PtPdNi₂ (space group No. 166), (112̄0) surface, 8.0 Å slab by GAM -> total magnetic moment per atom 0.58 μB per atom
Cs₂MnSnTe₄ (space group No. 70) by DFT-r2SCAN -> total magnetic moment per atom 0.62 μB per atom
TiVO₄ (space group No. 19) by DFT-PBEsol -> total magnetic moment per atom 0.17 μB per atom
NdY₃S₆ (space group No. 11), (100) surface, 10.3 Å slab by MS0 -> total magnetic moment per atom 0.30 μB per atom